First-principles data

Q: What does r2SCAN+D3(BJ)-ATM give for SrCuGa (space group P63/mmc)?
A: The average DOS within approximately ±0.2 eV of the Fermi level is 0.775 states/eV per atom.

Q: What does r2SCAN meta-GGA give for Fe2BiSbO8 (space group Immm) (+0.8% uniaxial strain along [100])?
A: The lowest zone-center optical phonon frequency (negative if imaginary) is 72.41 cm^-1.

Q: What does DFT (PBEsol) give for RbNaMgO$_{2}$ (space group No. 15) (20 GPa)?
A: The lowest zone-center optical phonon frequency (negative if imaginary) is 75.87 cm^-1, the direction-averaged optical dielectric constant is 3.137 and the n$_{∞}$ (orientational average) is 1.771.

Q: What does HSE06 hybrid DFT give for BaPtIn3 (space group I4mm) (remark: without LO-TO splitting)?
A: The maximum zone-center phonon frequency (no LO-TO splitting) is 152 cm^-1.

Task: estimate the optB86b-vdW result for MgPb$_{2}$Fe$_{2}$S$_{5}$ (space group No. 160).
Answer: magnetic moment 0.78 Bohr magnetons per atom

Q: What does r2SCAN meta-GGA give for In3As2Sb (space group Imm2) (remark: without LO-TO splitting)?
A: The maximum zone-center phonon frequency (no LO-TO splitting) is 216 cm^-1.

Q: What does HSE03 give for ZrV4W (space group F-43m)?
A: The calculated band-gap energy is 0.00 eV.

Q: What does HSE06 hybrid DFT give for Cd$_{2}$SeTe (space group No. 122) (2 GPa)?
A: The calculated band-gap energy is 1.53 eV.

Q: What does DFT (PBEsol) give for BaMg$_{2}$AgIn (space group No. 107) (remark: without LO-TO splitting)?
A: The maximum zone-center phonon frequency (no LO-TO splitting) is 213 cm^-1.

Q: What does r2SCAN+D3(BJ) give for TiZr$_{2}$S$_{3}$Se$_{3}$ (space group No. 156)?
A: The ρ is 4.533 g cm⁻³, the mean nearest-neighbour (NN) spacing is 2.559 Å, the lattice parameter a is 3.652 Å, the lattice constant c is 17.87 Å and the mean distance between the zirconium site and the 6 closest atoms is 2.610 Å.

Task: estimate the r2SCAN meta-GGA result for C$_{3}$Si$_{2}$ (space group No. 141).
Answer: average volume per atom 9.3 Å3/atom

Q: What does vdW-DF3-opt2 give for ZrWS4 (space group P2/m)?
A: The average DOS within approximately ±0.2 eV of the Fermi level is 0.537 states/eV per atom.